L21 AlNi₂Sc by r2SCAN -> solar-weighted absorptance of a planar surface 41 %, plasmonic quality factor −ε_1/ε_2 at 800 nm 1.23, R at 800 nm 72 %, daylight transmittance at a film thickness of 10 nm 37 %
GaMg₂ (Pnma, orthorhombic) by r2SCAN -> solar-weighted absorptance of a planar surface 24 %, plasmonic quality factor −ε_1/ε_2 at 250 nm 3.27, R at 250 nm 82 %, daylight transmittance at a film thickness of 10 nm 12 %, polarization contrast in reflectance at 250 nm 2 points